DFT results

At the r2SCAN meta-GGA level, tetragonal InScCu₂O₂Te₂ (P4mm, no. 99) (at 5 GPa) shows an a-axis lattice constant of 3.792 angstrom, a lattice constant c of 9.252 angstrom, a mass per unit volume of 7.165 g/cm³, an avg. NN distance rNN of 2.351 angstrom, a smallest first-neighbour distance of tellurium of 2.579 angstrom and a d_max from Te to its first coordination shell of 2.619 angstrom.

At the r2SCAN meta-GGA level, rhombohedral BaRh₂Sn (R3̄m, no. 166) (ε_[0001] = +0.75%, uniaxial) shows an a-axis lattice constant of 4.571 angstrom, a lattice constant c of 16.90 angstrom, a mass per unit volume of 7.524 g/cm³, an avg. NN distance rNN of 2.792 angstrom, a smallest first-neighbour distance of barium of 3.177 angstrom and a d_max from Ba to its first coordination shell of 3.177 angstrom.

According to r2SCAN meta-GGA, InAl5P3Sb3 (P3m1) has an a-axis lattice constant of 4.151 angstrom, a lattice constant c of 20.57 angstrom, a mass per unit volume of 3.830 g/cm³ and an avg. NN distance rNN of 2.488 angstrom.

At the DFT (PBEsol) level, tetragonal Mn₂Al₃ (I4/mmm, no. 139) shows an a-axis lattice constant of 2.978 angstrom, a lattice constant c of 14.36 angstrom, a mass per unit volume of 4.979 g/cm³, an avg. NN distance rNN of 2.489 angstrom and a mean nearest-neighbour (NN) distance of manganese for a coordination number of 8 of 2.510 angstrom.

At the r2SCAN meta-GGA level, CsKAg2ZrS4 (P2) (+2.4% biaxial strain in the (010) plane) shows an a-axis lattice constant of 6.277 angstrom, a lattice constant b of 6.043 angstrom, a lattice constant c of 7.502 angstrom, a mass per unit volume of 3.801 g/cm³, an avg. NN distance rNN of 2.716 angstrom and a smallest first-neighbour distance of sulfur of 2.426 angstrom.

According to HSE06 hybrid DFT, ZnCd4S2Se3 (R3m) (+1% biaxial strain in the (0001) plane) has an a-axis lattice constant of 4.239 angstrom, a lattice constant c of 51.51 angstrom, a mass per unit volume of 5.071 g/cm³, an avg. NN distance rNN of 2.555 angstrom, a smallest first-neighbour distance of cadmium of 2.542 angstrom and a d_max from Cd to its first coordination shell of 2.654 angstrom.

According to HSE06 hybrid DFT, rhombohedral ordered Mg₀.₄Zn₀.₆S₀.₈Te₀.₂ (R3m, no. 160) (-0.75% equibiaxial strain in (0001)) has an a-axis lattice constant of 3.960 angstrom, a lattice constant c of 49.93 angstrom, a mass per unit volume of 3.678 g/cm³, an avg. NN distance rNN of 2.402 angstrom, a smallest first-neighbour distance of tellurium of 2.658 angstrom and a d_max from Te to its first coordination shell of 2.767 angstrom.

According to r2SCAN meta-GGA, orthorhombic RbKAuBi (Ama2, no. 40) has an a-axis lattice constant of 6.952 angstrom, a lattice constant b of 7.899 angstrom, a lattice constant c of 11.00 angstrom, a mass per unit volume of 5.834 g/cm³ and an avg. NN distance rNN of 3.146 angstrom.

At the r2SCAN meta-GGA level, trigonal AlB₅N₆ (P3m1, no. 156) (+2.25% equibiaxial strain in (0001)) shows an a-axis lattice constant of 2.704 angstrom, a lattice constant c of 13.10 angstrom, a mass per unit volume of 3.305 g/cm³, an avg. NN distance rNN of 1.577 angstrom, a smallest first-neighbour distance of nitrogen of 1.527 angstrom and a d_max from N to its first coordination shell of 1.651 angstrom.

At the r2SCAN meta-GGA level, tetragonal Ta₃Nb₄ (I4/mmm, no. 139) (-1.6% equibiaxial strain in (001)) shows an a-axis lattice constant of 3.254 angstrom, a lattice constant c of 23.55 angstrom, a mass per unit volume of 12.18 g/cm³, an avg. NN distance rNN of 2.848 angstrom, a smallest first-neighbour distance of tantalum of 2.850 angstrom and a d_max from Ta to its first coordination shell of 2.854 angstrom.

At the r2SCAN meta-GGA level, tetragonal SrCa₂Al (P4mm, no. 99) shows an a-axis lattice constant of 3.906 angstrom, a lattice constant c of 9.673 angstrom, a mass per unit volume of 2.191 g/cm³ and an avg. NN distance rNN of 3.447 angstrom.

According to r2SCAN+D3(BJ), trigonal ordered Hf₀.₅Zr₀.₅Se₁.₅Te₀.₅ (P3m1, no. 156) (ε_[11̄00] = -1.5%, uniaxial) has an a-axis lattice constant of 3.772 angstrom, a lattice constant c of 12.77 angstrom, a mass per unit volume of 6.633 g/cm³, an avg. NN distance rNN of 2.701 angstrom, a smallest first-neighbour distance of selenium of 2.658 angstrom and a d_max from Se to its first coordination shell of 2.681 angstrom.

According to r2SCAN meta-GGA, rhombohedral ordered AlP₀.₅Sb₀.₅ (R3m, no. 160) has an a-axis lattice constant of 4.113 angstrom, a lattice constant c of 20.27 angstrom, a mass per unit volume of 3.467 g/cm³, an avg. NN distance rNN of 2.452 angstrom, a smallest first-neighbour distance of phosphorus of 2.372 angstrom and a d_max from P to its first coordination shell of 2.471 angstrom.

At the r2SCAN meta-GGA level, tetragonal CoAl₄ (I4/m, no. 87) shows an a-axis lattice constant of 6.048 angstrom, a lattice constant c of 3.769 angstrom, a mass per unit volume of 4.020 g/cm³ and an avg. NN distance rNN of 2.637 angstrom.

According to r2SCAN meta-GGA, Y2NiZnSi2 (Pmm2) (at 7.5 GPa) has an a-axis lattice constant of 3.940 angstrom, a lattice constant b of 3.923 angstrom, a lattice constant c of 6.874 angstrom, a mass per unit volume of 5.596 g/cm³, an avg. NN distance rNN of 2.487 angstrom and a smallest first-neighbour distance of zinc of 2.327 angstrom.

According to HSE06 hybrid DFT, cubic CsK₂As (Fm3̄m, no. 225) has an a-axis lattice constant of 8.329 angstrom, a mass per unit volume of 3.288 g/cm³ and an avg. NN distance rNN of 3.607 angstrom.